| Formula | Symmetry | System | Method | Work function Φ [eV] |
|---|---|---|---|---|
| Zr2CdN | P63/mmc, no. 194 | (10-10) facet | DFT-r2SCAN | 3.76 |
| Mo6GaGe | Pm-3, no. 200 | (2 1 0) facet | DFT-r2SCAN | 4.41 |
| HfIrCu | Imma | (121) surface | DFT-r2SCAN | 4.41 |
| Ti6VGa5 | P2/m, no. 10 | (0 0 1) facet | DFT-r2SCAN | 4.48 |
| LaSc4Au5 | P4/mmm | (111) surface | r2SCAN+rVV10 | 3.38 |
| Zr3ON | R-3 | (11-23) surface | DFT-r2SCAN | 3.65 |
| Gd3TlO | Pm-3m | (111) surface | r2SCAN+rVV10 | 3.63 |
| Sb3Te4 | R-3m, no. 166 | (0001) facet | r2SCAN+rVV10 | 4.37 |
| Ba3YMg4 | P4/mmm, no. 123 | (1 0 3) facet | DFT-r2SCAN | 2.76 |
| Mg5NbRh6 | P-3m1 | (10-13) surface | DFT-r2SCAN | 3.63 |
| Gd3CoAl3Si2 | P-62m, no. 189 | (10-10) facet | DFT-r2SCAN | 3.06 |
| HfTi2Ge | Cmcm, no. 63 | (0 0 1) facet | DFT-r2SCAN | 3.76 |
| Y3Cu2Ga9 | Immm | (123) surface | DFT-r2SCAN | 4.15 |
| La2Ni2In | Pbam, no. 55 | (0 4 1) facet, NM calculation | DFT-r2SCAN | 2.98 |
| YNbN2 | Pnma, no. 62 | (0 1 4) facet | DFT-r2SCAN | 3.31 |
| Fe3C-type Pt3Si | - | (0 2 1) facet | DFT-PBEsol | 5.35 |
| CuRu2O6 | P321, no. 150 | (10-10) facet | DFT-r2SCAN | 6.05 |
| Fe3Co4Ge2 | P-3m1, no. 164 | (11-20) facet | RPBE | 4.55 |
| Ta2Mo3 | I4/mmm, no. 139 | (1 0 3) facet | DFT-r2SCAN | 4.26 |
| FePd4 | I4/m | (121) surface | DFT-r2SCAN | 4.91 |
| thorium digermanide | Cmmm, no. 65 | (1 0 0) facet | r2SCAN+rVV10 | 3.99 |
| Mg4NiRh3 | R-3m | (0001) surface, no spin | DFT-r2SCAN | 3.93 |
| actinium | P63/mmc, no. 194 | (11-22) facet | DFT-r2SCAN | 2.74 |
| hexagonal Mn3Ge | P63/mmc, no. 194 | (30-31) facet | DFT-r2SCAN | 4.26 |
| TaNi3Ir4 | I4/mmm, no. 139 | (1 1 6) facet | DFT-r2SCAN | 4.82 |
| Tb2Ir2Be | C2/c, no. 15 | (1 0 1) facet | DFT-r2SCAN | 3.63 |
| SrLaBi | I4/mmm | (001) surface | r2SCAN+rVV10 | 2.10 |
| SrSc2Pt3 | Pnma | (001) surface | DFT-r2SCAN | 3.17 |
| B2 YAu | Pm-3m | (111) surface | DFT-r2SCAN | 3.02 |
| Fe8Ni | C2/m | (010) surface | DFT-r2SCAN | 4.84 |
| Ni5Al6 | Immm, no. 71 | (0 0 1) facet, NM calculation | DFT-r2SCAN | 4.77 |
| Y6Sb5Se | C2/m, no. 12 | (1 0 -1) facet | DFT-r2SCAN | 3.61 |